Computed values

Cs$_3$Sn$_4$Br$_{12}$ (Im$\bar{3}$m) by r2SCAN+rVV10 → mean interband ε2 from 800 to 2500 nm 0.06
BaZn$_2$SnSi (I4mm) by r²SCAN → states at Fermi level with spin-orbit coupling 0.18 per eV per atom
ZrNiCuAl (F$\bar{4}$3m) by r²SCAN → plasma frequency 3.48 eV, rms Fermi velocity 4.12 ×10⁵ m/s, resistivity times mean free path 17.3 ×10⁻¹⁶ Ω m²
NaBrF$_6$ (C2/m) by HSE06 → computed least direct gap 4.98 eV, computed band gap with spin-orbit coupling 4.88 eV
SrCoRuP2 (I-4m2) by r²SCAN → states at the Fermi level per eV per atom of its element (Sr 4d) 0.33, states at the Fermi level per eV per atom of its element (Co 3d) 0.39, states at the Fermi level per eV per atom of its element (Ru 4d) 0.33, states at the Fermi level per eV per atom of its element (P 3p) 0.20
Sc2FePt9 (P4/mmm) by r²SCAN → mean Bader charge (Sc) 1.72 e, mean Bader charge (Fe) 1.06 e, mean Bader charge (Pt) -0.50 e
CoMnN2 (I-42d) by r²SCAN → permittivity at 633 nm (ε1) 1.1, permittivity at 633 nm (ε2) 20
LaScNi2P2 (P-3m1) by r²SCAN → elastic constant (C11) 243 GPa, elastic constant (C12) 92.7 GPa, elastic constant (C13) 91.3 GPa, elastic constant (C33) 148 GPa, elastic constant (C44) 62.7 GPa, elastic constant (C14) 10.6 GPa
K3NpZr2Te6 (P-1) by r2SCAN+rVV10 → site moments (Np) 3.86 μB, site moments (Zr) 0.56 μB
NaCrW$_2$O$_8$ (P2/c) by r2SCAN+U → electron effective mass 2.60 m_e
Mn$_2$Pt$_5$Zn (Pbam) by r²SCAN → computed band gap 0.0 eV
SrSbO2Te (Cmcm) by r²SCAN → electron density of states mass 2.9 m_e, effective density of conduction states at 300 K 1.3e+20 per cm³, distance to the next conduction band of its spin 0.00 eV, hole mass 0.30 m_e, hole density of states mass 2.8 m_e, effective density of valence states at 300 K 1.2e+20 per cm³
Ca$_4$P$_2$Te (I$\bar{4}$2d) by r2SCAN+rVV10 → electrons per atom (filled shells, P 3p) 5.0, band centre from the valence band top (filled shells, P 3p) -1.22 eV, electrons per atom (filled shells, Te 5s) 1.8, band centre from the valence band top (filled shells, Te 5s) -11.12 eV, electrons per atom (filled shells, Te 5p) 5.3, band centre from the valence band top (filled shells, Te 5p) -2.75 eV
Rb$_2$GeCl$_4$F$_2$ (C2/m) by r2SCAN+rVV10 → mean Bader basin volume (Rb) 26.4 Å³, mean Bader basin volume (Ge) 7.5 Å³, mean Bader basin volume (Cl) 30.1 Å³, mean Bader basin volume (F) 17.1 Å³
Ta$_2$MoGa (P4/mmm) by r²SCAN → bulk modulus 208 GPa
Rb2RuO2F4 (C2/m) by r²SCAN → electron effective mass 10.00 m_e